Calculated properties

aqueous WO2(OH)-OWO2OH + HBr reaction (W–O cleavage, WO3 cluster model), microsolvated by 3 additional H2O, c(preassociated etchant) = 1 mol/L, entering ligand first adds to the metal center by LC-ωPBE-D3(BJ)/SMD//B3LYP-D4 (remark: this method missed its lab check; includes the metal's uptake of water; the metal may hold too few waters; forms with a further bridge, which can be much lower, were left out) → Gibbs free energy of the reactant complex relative to the separated reactants at 25 °C -22.1 kJ/mol, free energy of the W–Br bond-forming transition state TS1 relative to the isolated reactants at 25 °C -14.8 kJ/mol, ΔG(INT1) at 25 °C relative to separated reactants (scissile bond intact, incoming non-water ligand coordinated to the metal) -40.1 kJ/mol, Gibbs free energy of TS2 (2 H transfers) relative to the separated reactants at 25 °C 17.4 kJ/mol, G(INT2) − G(separated reactants) at 25 °C (bond intact, new non-aqua ligand on the metal) -20.4 kJ/mol, free energy of the third transition state (W-O bond breaking) with respect to the isolated reactants at 25 °C 12.5 kJ/mol
aqueous cleavage of the Zn-O bond of Zn(OH)(H2O)2-OZn(OH)(H2O)2 (a cluster model of an oxide of In, Ga, Zn or Sn, such as IGZO or ITO) by HF with H3O⁺, microsolvated by 3 additional H2O, c(preassociated etchant) = 1 mol/L, entering ligand first adds to the metal center by ωB97M-V/C-PCM//B3LYP-D4 (remark: this method missed its lab check; includes the metal's uptake of water; the metal may hold too few waters; forms with a further bridge, which can be much lower, were left out) → Gibbs free energy of the reactant complex relative to the separated reactants at 25 °C -133.8 kJ/mol, free energy of the Zn–F bond-forming transition state TS1 relative to the isolated reactants at 25 °C -117.1 kJ/mol, G_rel of the intermediate after coordination of a new non-water ligand to the metal and before bond cleavage (25 °C, reference: separated reactants) -137.8 kJ/mol, ΔG‡(TS2) with respect to the separated reactants for Zn–O bond scission at 25 °C -103.1 kJ/mol, relative Gibbs energy of the post-reaction complex (25 °C, separated reactants as zero) -122.8 kJ/mol
F⁻ attack on SiH2(OH)-H in water with cleavage of the Si–H bond, associative pathway, 3 additional explicit waters, etchant concentration 1 mol/L by r2SCAN-D4/SMD//B3LYP-D4 (remark: this method missed its lab check) → Gibbs free energy of the reactant complex relative to the separated reactants at 25 °C 12.5 kJ/mol, free energy of the Si–F bond-forming transition state TS1 relative to the isolated reactants at 25 °C 36.1 kJ/mol, Gibbs free energy of the first intermediate (adduct) relative to the separated reactants at 25 °C 29.4 kJ/mol, Gibbs free energy of the second intermediate (bond cleaved, new group on the central atom) relative to the separated reactants at 25 °C 65.4 kJ/mol, G_rel of the 3rd TS (H transfer, T = 25 °C, zero at separated reactants) 75.5 kJ/mol, relative Gibbs energy of the post-reaction complex (25 °C, separated reactants as zero) -56.3 kJ/mol
wet-etch step in which HF2⁻, with NH4⁺ present, breaks the Si-Si bond of SiH2-Si on an edge of a ten-atom silicon cluster terminated by H (cluster model of the (100) Si face), in aqueous solution, reactants plus 3 explicit H2O, preformed etchant complex conc. 1 M, associative mechanism by ωB97M-V/C-PCM//B3LYP-D4 (remark: this method missed its lab check) → Gibbs free energy of the reactant complex relative to the separated reactants at 25 °C 37.6 kJ/mol, G_rel of the 1st TS (Si–F formation with 2-fold H transfer, 25 °C, separated reactants as reference) 85.1 kJ/mol, Gibbs free energy of the first intermediate (adduct) relative to the separated reactants at 25 °C 69.1 kJ/mol, Gibbs free energy of the second intermediate (bond cleaved, new group on the central atom) relative to the separated reactants at 25 °C 100.2 kJ/mol, G_rel of the 3rd TS (H transfer, T = 25 °C, zero at separated reactants) 104.9 kJ/mol, relative Gibbs energy of the post-reaction complex (25 °C, separated reactants as zero) -38.1 kJ/mol
aqueous oxidation of the Si-B bond of SiH2(OH)-BH3⁻ (a cluster model of boron-doped silicon) by H2O2 with HF, 3 additional explicit water molecules, 1 M preassociated etchant, single-step oxidation by ωB97M-V/C-PCM//B3LYP-D4 (remark: this method missed its lab check) → Gibbs free energy of the reactant complex relative to the separated reactants at 25 °C 8.4 kJ/mol, relative Gibbs energy of the post-reaction complex (25 °C, separated reactants as zero) -482.3 kJ/mol
Si-Si scission of Si(NH2)3-SiH3 by HF2⁻, aqueous phase, Si-rich SiN_x cluster model, associative pathway, 3 additional explicit waters, etchant concentration 1 mol/L by r2SCAN-D4/SMD//B3LYP-D4 (remark: this method missed its lab check) → Gibbs free energy of the reactant complex relative to the separated reactants at 25 °C 15.0 kJ/mol, free energy of the Si–F bond-forming transition state TS1 relative to the isolated reactants at 25 °C 24.3 kJ/mol, Gibbs free energy of the first intermediate (adduct) relative to the separated reactants at 25 °C -28.4 kJ/mol, G(TS2) − ΣG(isolated reactants) for the Si–F bond-forming step at 25 °C 35.9 kJ/mol, free energy of intermediate 2 (an adduct) with respect to the isolated reactants at 25 °C -3.8 kJ/mol, Gibbs free energy of the Si–Si-cleavage TS3 relative to the free reactants at 25 °C 25.6 kJ/mol
oxalic-acid-induced cleavage of the Zn-O bond in the Zn(OH)(H2O)2-OGa(OH)2(H2O) cluster model of an In, Ga, Zn or Sn oxide (e.g. IGZO or ITO), in aqueous solution, 3 additional explicit water molecules, 1 M etchant, pathway in which the metal first binds the incoming group by PBE0-D3(BJ)/SMD//B3LYP-D4 (remark: this method missed its lab check; includes the metal's uptake of water; the metal may hold too few waters; forms with a further bridge, which can be much lower, were left out) → Gibbs free energy of the reactant complex relative to the separated reactants at 25 °C -62.0 kJ/mol, G(TS2) − ΣG(isolated reactants) for the Zn–O bond-forming step at 25 °C -50.2 kJ/mol, G(INT2) − G(separated reactants) at 25 °C (bond intact, new non-aqua ligand on the metal) -71.0 kJ/mol, free energy of the third transition state (Zn-O bond breaking) with respect to the isolated reactants at 25 °C -45.7 kJ/mol
aqueous cleavage of the Ge-Ge bond of Ge(OGeH3)2(GeH3)-GeH3 (a cluster model of germanium under its native oxide) by F⁻, adduct-free direct pathway, 1 M etchant, 3 added explicit waters by LC-ωPBE-D3(BJ)/SMD//B3LYP-D4 (remark: this method missed its lab check) → Gibbs free energy of the reactant complex relative to the separated reactants at 25 °C 39.1 kJ/mol, free energy of the first intermediate with respect to the isolated reactants, bond cleaved and a new group attached to the central atom, 25 °C 124.1 kJ/mol, Gibbs free energy of the second intermediate (bond cleaved, new group on the central atom) relative to the separated reactants at 25 °C 135.8 kJ/mol, G_rel of the 3rd TS (H transfer, T = 25 °C, zero at separated reactants) 136.5 kJ/mol, relative Gibbs energy of the post-reaction complex (25 °C, separated reactants as zero) 35.9 kJ/mol
H3O⁺-assisted cleavage of the Hf–N bond in Hf(OH)3-NH2 (a model cluster for the oxidized hafnium nitride surface) by HF in water, microsolvated by 3 additional H2O, c(preassociated etchant) = 1 mol/L, entering ligand first adds to the metal center by LC-ωPBE-D3(BJ)/SMD//B3LYP-D4 (remark: this method missed its lab check; includes the metal's uptake of water; the metal may hold too few waters) → Gibbs free energy of the reactant complex relative to the separated reactants at 25 °C -173.0 kJ/mol, free energy of the Hf–F bond-forming transition state TS1 relative to the isolated reactants at 25 °C -129.9 kJ/mol, G_rel of the intermediate after coordination of a new non-water ligand to the metal and before bond cleavage (25 °C, reference: separated reactants) -200.0 kJ/mol, ΔG‡(TS2) with respect to the separated reactants for Hf–N bond scission at 25 °C -155.0 kJ/mol, relative Gibbs energy of the post-reaction complex (25 °C, separated reactants as zero) -213.6 kJ/mol
F⁻ attack on the germanium model cluster Ge(GeH3)(OH)F-GeH3 with Ge–Ge bond rupture in aqueous solution, associative pathway, 3 additional explicit waters, etchant concentration 1 mol/L by LC-ωPBE-D3(BJ)/SMD//B3LYP-D4 (remark: this method missed its lab check) → Gibbs free energy of the reactant complex relative to the separated reactants at 25 °C 29.5 kJ/mol, free energy of the Ge–F bond-forming transition state TS1 relative to the isolated reactants at 25 °C 29.5 kJ/mol, Gibbs free energy of the first intermediate (adduct) relative to the separated reactants at 25 °C 23.1 kJ/mol, Gibbs energy of the second transition state relative to the separated reactants (Ge-O forms and Ge-Ge breaks, 25 °C) 149.3 kJ/mol, Gibbs free energy of the second intermediate (bond cleaved, new group on the central atom) relative to the separated reactants at 25 °C 129.2 kJ/mol, G_rel of the 3rd TS (H transfer, T = 25 °C, zero at separated reactants) 131.5 kJ/mol
breaking of the Ge-Si bond in a cluster model of SiGe, GeH(SiH3)2-SiH3, by HF with H3O⁺ participation in the aqueous phase, 3 additional explicit waters, 1 M preassociated etchant, dissociative mechanism by LC-ωPBE-D3(BJ)/SMD//B3LYP-D4 (remark: this method missed its lab check) → Gibbs free energy of the reactant complex relative to the separated reactants at 25 °C 30.8 kJ/mol, Gibbs energy of the first transition state relative to the separated reactants (Ge-Si breaks and 2 H transfers, 25 °C) 192.1 kJ/mol, intermediate-state free energy ΔG measured from the separate reactants at 25 °C (bond ruptured, nothing bound in its place) 152.6 kJ/mol, G(TS2) − ΣG(isolated reactants) for the Ge–F bond-forming step at 25 °C 163.6 kJ/mol, relative Gibbs energy of the post-reaction complex (25 °C, separated reactants as zero) 36.9 kJ/mol
Si(OSiH3)2(OH)–OH + H2O (aqueous Si–O cleavage, SiO2 cluster model), microsolvated by 3 additional waters, in pure water, associative channel by ωB97M-V/SMD//B3LYP-D4 (remark: this method missed its lab check) → Gibbs free energy of the reactant complex relative to the separated reactants at 25 °C 12.0 kJ/mol, free energy of the Si–O bond-forming transition state TS1 relative to the isolated reactants at 25 °C 53.2 kJ/mol, Gibbs free energy of the first intermediate (adduct) relative to the separated reactants at 25 °C 47.1 kJ/mol, free energy of intermediate 2 (an adduct) with respect to the isolated reactants at 25 °C 89.9 kJ/mol, ΔG(INT3, adduct) vs. separated reactants at 25 °C 49.5 kJ/mol, relative Gibbs energy of the post-reaction complex (25 °C, separated reactants as zero) 11.7 kJ/mol
cleavage of the Hf–O bond of the hafnium silicate cluster model Hf(OSiH3)2(OH)-OSiH3 by OH⁻ in water, with 3 extra water molecules treated explicitly, 1 mol L⁻¹ etchant, via hydrolysis by PBE0-D3(BJ)/SMD//B3LYP-D4 (remark: this method missed its lab check; includes the metal's uptake of water; the metal may hold too few waters; forms with a further bridge, which can be much lower, were left out) → Gibbs free energy of the reactant complex relative to the separated reactants at 25 °C -68.9 kJ/mol, Gibbs energy of the activated complex for hafnium–oxygen bond rupture minus that of the isolated reactants at 25 °C -14.2 kJ/mol, relative Gibbs energy of the post-reaction complex (25 °C, separated reactants as zero) -42.8 kJ/mol
the aqueous cleavage of the Si-O bond of Si(OSiH3)(OH)2-OSiH3 (a cluster model of SiO2) by HF2⁻, 2 further explicit waters, etchant at 1 mol/L, associative path by PBE0-D3(BJ)/SMD//B3LYP-D4 (remark: this method missed its lab check) → Gibbs free energy of the reactant complex relative to the separated reactants at 25 °C 8.3 kJ/mol, free energy of the Si–F bond-forming transition state TS1 relative to the isolated reactants at 25 °C 51.9 kJ/mol, Gibbs free energy of the first intermediate (adduct) relative to the separated reactants at 25 °C 35.7 kJ/mol, free energy of intermediate 2 (an adduct) with respect to the isolated reactants at 25 °C 40.2 kJ/mol, free energy of the third transition state (Si-O bond breaking) with respect to the isolated reactants at 25 °C 43.7 kJ/mol, relative Gibbs energy of the post-reaction complex (25 °C, separated reactants as zero) 10.3 kJ/mol
the aqueous cleavage of the Si-Ge bond of Si(GeH3)(SiH3)(OH)-GeH3 (a cluster model of SiGe) by OH⁻, 3 further explicit waters, etchant at 1 mol/L, associative path by r2SCAN-D4/SMD//B3LYP-D4 (remark: this method missed its lab check) → Gibbs free energy of the reactant complex relative to the separated reactants at 25 °C -20.4 kJ/mol, free energy of the Si–O bond-forming transition state TS1 relative to the isolated reactants at 25 °C 40.5 kJ/mol, Gibbs free energy of the first intermediate (adduct) relative to the separated reactants at 25 °C 3.2 kJ/mol, Gibbs free energy of the second intermediate (bond cleaved, new group on the central atom) relative to the separated reactants at 25 °C -17.3 kJ/mol, G_rel of the 3rd TS (H transfer, T = 25 °C, zero at separated reactants) -14.6 kJ/mol, relative Gibbs energy of the post-reaction complex (25 °C, separated reactants as zero) -78.7 kJ/mol
Si-Si bond oxidation by H2O2 in water (silicon cluster model SiH2(SiH3)-SiH3), 2 additional explicit water molecules, 1 M etchant, stepwise oxidation by LC-ωPBE-D3(BJ)/SMD//B3LYP-D4 (remark: this method missed its lab check) → Gibbs free energy of the reactant complex relative to the separated reactants at 25 °C 24.6 kJ/mol, free energy of the Si–O bond-forming transition state TS1 relative to the isolated reactants at 25 °C 124.3 kJ/mol, Gibbs free energy of the intermediate (bond intact) relative to the separated reactants at 25 °C 116.5 kJ/mol, Gibbs energy at 25 °C of the 2nd TS (forming bond Si–O, breaking bonds Si–Si and O–O) minus that of the separated reactants 130.7 kJ/mol, relative Gibbs energy of the post-reaction complex (25 °C, separated reactants as zero) -457.6 kJ/mol
Si(CH2CH2CF3)(OH)2-OSiH3 + HF Si-O bond-cleavage step in water, on a cluster model of a low-κ film or silane monolayer, associative pathway, 3 additional explicit waters, etchant concentration 1 mol/L by ωB97M-V/SMD//B3LYP-D4 (remark: this method missed its lab check) → Gibbs free energy of the reactant complex relative to the separated reactants at 25 °C 23.5 kJ/mol, relative Gibbs energy of TS1 (Si-F bond forming and H transfer, 25 °C, separated reactants taken as zero) 62.0 kJ/mol, Gibbs free energy of the first intermediate (adduct) relative to the separated reactants at 25 °C 56.7 kJ/mol, free energy of intermediate 2 (an adduct) with respect to the isolated reactants at 25 °C 48.4 kJ/mol, relative Gibbs energy of the post-reaction complex (25 °C, separated reactants as zero) 14.0 kJ/mol
breaking of the Si-N bond in a cluster model of SiBN, SiF3-NHBH2, by HF with H3O⁺ participation in the aqueous phase, reactants plus 3 explicit H2O, preformed etchant complex conc. 1 M, associative mechanism by PBE0-D3(BJ)/SMD//B3LYP-D4 (remark: this method missed its lab check) → Gibbs free energy of the reactant complex relative to the separated reactants at 25 °C 28.1 kJ/mol, relative Gibbs energy of TS1 (Si-F bond forming and H transfer, 25 °C, separated reactants taken as zero) 44.6 kJ/mol, Gibbs free energy of the first intermediate (adduct) relative to the separated reactants at 25 °C 38.2 kJ/mol, ΔG of TS2 vs. separated reactants (H transfer, 25 °C) 59.8 kJ/mol, free energy of intermediate 2 (an adduct) with respect to the isolated reactants at 25 °C 21.8 kJ/mol, relative Gibbs energy of the post-reaction complex (25 °C, separated reactants as zero) -10.5 kJ/mol
reaction of the HF2⁻ anion with SiH2(GeH3)–GeH3 (model compound for SiGe) that cleaves the Si–Ge linkage in water, 1 explicit waters beyond the reactants, c(etchant) = 1 mol/L, associative by LC-ωPBE-D3(BJ)/SMD//B3LYP-D4 (remark: this method missed its lab check; with so few waters the separated reactants lie too high, so the etchant seems too reactive) → Gibbs free energy of the reactant complex relative to the separated reactants at 25 °C 32.5 kJ/mol, free energy of the Si–F bond-forming transition state TS1 relative to the isolated reactants at 25 °C 76.5 kJ/mol, ΔG(separated reactants → intermediate adduct) at 25 °C 67.5 kJ/mol, ΔG(TS2, Si–Ge cleavage + 2 H transfers) vs. separated reactants at 25 °C 111.0 kJ/mol, relative Gibbs energy of the post-reaction complex (25 °C, separated reactants as zero) -40.5 kJ/mol
the aqueous cleavage of the Si-C bond of SiF3-CH2Cl (a cluster model of a low-k film, as made or after a plasma) by HF2⁻, 3 further explicit waters, etchant at 1 mol/L, associative path by ωB97M-V/C-PCM//B3LYP-D4 (remark: this method missed its lab check) → Gibbs free energy of the reactant complex relative to the separated reactants at 25 °C 33.4 kJ/mol, Gibbs free energy of the first intermediate (adduct) relative to the separated reactants at 25 °C -13.4 kJ/mol, ΔG_TS2 (Si-F bond forming + H transfer, T = 25 °C, relative to the free reactants) 4.5 kJ/mol, free energy of intermediate 2 (an adduct) with respect to the isolated reactants at 25 °C -2.3 kJ/mol, Gibbs energy of the third transition state relative to the separated reactants (Si-C breaks and 2 H transfers, 25 °C) 72.3 kJ/mol, relative Gibbs energy of the post-reaction complex (25 °C, separated reactants as zero) -148.8 kJ/mol
the aqueous cleavage of the Si-O bond of Si(OSiH3)F2-OSiH3 (a cluster model of SiO2) by acid hydrolysis with H3O⁺, no further explicit waters, etchant at 1 mol/L, associative path by ωB97M-V/SMD//B3LYP-D4 (remark: this method missed its lab check; a structure keeps a stray imaginary mode; with so few waters the separated reactants lie too high, so the etchant seems too reactive) → Gibbs free energy of the reactant complex relative to the separated reactants at 25 °C 31.9 kJ/mol
the aqueous cleavage of the Si-O bond of Si-OH at a corner of the cube Si8O12, whose other corners bear H (a cluster model of SiO2) by acid hydrolysis with H3O⁺, 3 further explicit waters, etchant at 1 mol/L, associative path by r2SCAN-D4/SMD//B3LYP-D4 (remark: this method missed its lab check; probably too high, as the hydronium must stay beside the bond) → Gibbs free energy of the reactant complex relative to the separated reactants at 25 °C 31.2 kJ/mol, G_rel of the 1st TS (Si–O formation with 2-fold H transfer, 25 °C, separated reactants as reference) 85.1 kJ/mol, ΔG(separated reactants → intermediate adduct) at 25 °C 79.4 kJ/mol, ΔG(TS2, Si–O cleavage + 2 H transfers) vs. separated reactants at 25 °C 89.3 kJ/mol, relative Gibbs energy of the post-reaction complex (25 °C, separated reactants as zero) 32.7 kJ/mol
Si–N bond cleavage by aqueous HF2⁻ in the silicon nitride cluster model Si(NH2)3-NH2, 1 explicit waters beyond the reactants, c(etchant) = 1 mol/L, associative by DLPNO-CCSD(T)/CBS//B3LYP-D4 plus ωB97M-V/SMD solvation (remark: this method missed its lab check; with so few waters the separated reactants lie too high, so the etchant seems too reactive) → Gibbs free energy of the reactant complex relative to the separated reactants at 25 °C 25.8 kJ/mol, free energy of the Si–F bond-forming transition state TS1 relative to the isolated reactants at 25 °C 63.4 kJ/mol, ΔG(separated reactants → intermediate adduct) at 25 °C -6.4 kJ/mol, ΔG‡(TS2) with respect to the separated reactants for Si–N bond scission at 25 °C 19.2 kJ/mol, relative Gibbs energy of the post-reaction complex (25 °C, separated reactants as zero) -43.0 kJ/mol
aqueous reaction in which water splits the Si-O bond of the Ga-silicate cluster SiF3-OGa(OH)2(H2O), microsolvated by 3 additional waters, in pure water, associative channel by ωB97M-V/SMD//B3LYP-D4 (remark: this method missed its lab check; includes the metal's uptake of water; the metal may hold too few waters; forms with a further bridge, which can be much lower, were left out) → Gibbs free energy of the reactant complex relative to the separated reactants at 25 °C -15.0 kJ/mol, relative Gibbs energy of TS1 (Si-O bond forming and H transfer, 25 °C, separated reactants taken as zero) 13.1 kJ/mol, Gibbs free energy of the first intermediate (adduct) relative to the separated reactants at 25 °C -8.7 kJ/mol, ΔG of TS2 vs. separated reactants (H transfer, 25 °C) 11.6 kJ/mol, free energy of intermediate 2 (an adduct) with respect to the isolated reactants at 25 °C -7.6 kJ/mol, free energy of the third transition state (Si-O bond breaking) with respect to the isolated reactants at 25 °C 23.0 kJ/mol
H3PO4-mediated Ge–Si bond hydrolysis in GeH(SiH3)(OH)–SiH3 (SiGe cluster model) in water, adduct-free direct pathway, 1 M etchant, 3 added explicit waters by PBE0-D3(BJ)/SMD//B3LYP-D4 (remark: this method missed its lab check) → Gibbs free energy of the reactant complex relative to the separated reactants at 25 °C 18.0 kJ/mol, ΔG‡(TS1) from separated reactants for Ge–O formation, Ge–Si cleavage and H transfer at 25 °C 161.7 kJ/mol, free energy of the first intermediate with respect to the isolated reactants, bond cleaved and a new group attached to the central atom, 25 °C 156.8 kJ/mol, Gibbs free energy of the second intermediate (bond cleaved, new group on the central atom) relative to the separated reactants at 25 °C 159.2 kJ/mol, relative Gibbs energy of the post-reaction complex (25 °C, separated reactants as zero) 3.2 kJ/mol
the aqueous cleavage of the Si-Si bond of SiF3-Si(SiH3)2GeH3 (a cluster model of SiGe) by HF, 3 further explicit waters, etchant at 1 mol/L, associative path by r2SCAN-D4/SMD//B3LYP-D4 (remark: this method missed its lab check) → Gibbs free energy of the reactant complex relative to the separated reactants at 25 °C 25.8 kJ/mol, Gibbs free energy of the first intermediate (adduct) relative to the separated reactants at 25 °C 4.1 kJ/mol, G(TS2) − ΣG(isolated reactants) for the Si–O bond-forming step at 25 °C 46.4 kJ/mol, free energy of intermediate 2 (an adduct) with respect to the isolated reactants at 25 °C 29.2 kJ/mol, Gibbs energy of the third transition state relative to the separated reactants (Si-Si breaks and H transfer, 25 °C) 82.4 kJ/mol, relative Gibbs energy of the post-reaction complex (25 °C, separated reactants as zero) -81.7 kJ/mol
aqueous Si(OSiH3)2(OCH3)-OSiH3 + H3PO4 reaction (Si–O cleavage, SiO2 cluster model), associative pathway, 3 additional explicit waters, etchant concentration 1 mol/L by LC-ωPBE-D3(BJ)/SMD//B3LYP-D4 (remark: this method missed its lab check) → Gibbs free energy of the reactant complex relative to the separated reactants at 25 °C 22.1 kJ/mol, free energy of the Si–O bond-forming transition state TS1 relative to the isolated reactants at 25 °C 58.9 kJ/mol, Gibbs free energy of the first intermediate (adduct) relative to the separated reactants at 25 °C 50.3 kJ/mol, ΔG of TS2 vs. separated reactants (H transfer, 25 °C) 67.3 kJ/mol, free energy of intermediate 2 (an adduct) with respect to the isolated reactants at 25 °C 65.5 kJ/mol, ΔG(INT3, adduct) vs. separated reactants at 25 °C 69.8 kJ/mol
splitting of the silicon–bromine bond of Si(SiH3)3–Br (a cluster mimicking silicon etched with a halogen) by OH⁻ in water, adduct-free direct pathway, 1 M etchant, 6 added explicit waters by LC-ωPBE-D3(BJ)/SMD//B3LYP-D4 (remark: this method missed its lab check) → Gibbs free energy of the reactant complex relative to the separated reactants at 25 °C 28.0 kJ/mol, relative Gibbs energy of the post-reaction complex (25 °C, separated reactants as zero) -78.2 kJ/mol
Ge–N bond cleavage in GeF3-NH2 (a cluster model of an oxidized germanium nitride surface) by HF in aqueous solution, associative pathway, 3 additional explicit waters, etchant concentration 1 mol/L by ωB97M-V/SMD//B3LYP-D4 (remark: this method missed its lab check) → Gibbs free energy of the reactant complex relative to the separated reactants at 25 °C 30.8 kJ/mol, Gibbs free energy of the first intermediate (adduct) relative to the separated reactants at 25 °C -21.5 kJ/mol, Gibbs free energy of TS2 (2 H transfers) relative to the separated reactants at 25 °C -18.4 kJ/mol, free energy of intermediate 2 (an adduct) with respect to the isolated reactants at 25 °C -48.5 kJ/mol, Gibbs free energy of TS3 (Ge-O bond formation) relative to the separated reactants at 25 °C -40.7 kJ/mol, ΔG(INT3, adduct) vs. separated reactants at 25 °C -100.8 kJ/mol
the aqueous cleavage of the Si-O bond of Si(NH2)2(OH)-OSiH3 (a cluster model of silicon oxynitride) by HF with HCl, 3 further explicit waters, etchant at 1 mol/L, its parts already together, associative path by PBE0-D3(BJ)/SMD//B3LYP-D4 (remark: this method missed its lab check) → Gibbs free energy of the reactant complex relative to the separated reactants at 25 °C -29.2 kJ/mol, relative Gibbs energy of TS1 (Si-F bond forming and H transfer, 25 °C, separated reactants taken as zero) -5.2 kJ/mol, Gibbs free energy of the first intermediate (adduct) relative to the separated reactants at 25 °C -61.7 kJ/mol, free energy of intermediate 2 (an adduct) with respect to the isolated reactants at 25 °C -43.3 kJ/mol, free energy at 25 °C of the third activated complex (3 hydrogen transfers) with the separated reactants taken as zero -43.5 kJ/mol, ΔG(INT3, adduct) vs. separated reactants at 25 °C -98.4 kJ/mol
aqueous AlCl2(H2O)-NH2 + HCl reaction (Al–N cleavage, AlN cluster model), microsolvated by 3 additional H2O, c(preassociated etchant) = 1 mol/L, entering ligand first adds to the metal center by DLPNO-CCSD(T)/CBS//B3LYP-D4 plus ωB97M-V/SMD solvation (remark: this method missed its lab check; includes the metal's uptake of water; the metal may hold too few waters) → Gibbs free energy of the reactant complex relative to the separated reactants at 25 °C -47.7 kJ/mol, free energy of the Al–Cl bond-forming transition state TS1 relative to the isolated reactants at 25 °C -3.8 kJ/mol, G_rel of the intermediate after coordination of a new non-water ligand to the metal and before bond cleavage (25 °C, reference: separated reactants) -24.5 kJ/mol, ΔG‡ of the second TS (Al–N scission with H transfer, 25 °C) measured from the separated reactants 36.0 kJ/mol, relative Gibbs energy of the post-reaction complex (25 °C, separated reactants as zero) -28.3 kJ/mol
Sn(OH)3–OSn(OH)3 + H2O (aqueous Sn–O cleavage, SnO2 cluster model), +3 explicit H2O, pure H2O, hydrolysis by ωB97M-V/SMD//B3LYP-D4 (remark: this method missed its lab check; includes the metal's uptake of water; the metal may hold too few waters; forms with a further bridge, which can be much lower, were left out) → Gibbs free energy of the reactant complex relative to the separated reactants at 25 °C -96.1 kJ/mol, Gibbs energy of the activated complex for tin–oxygen bond rupture minus that of the isolated reactants at 25 °C -48.9 kJ/mol, relative Gibbs energy of the post-reaction complex (25 °C, separated reactants as zero) -58.5 kJ/mol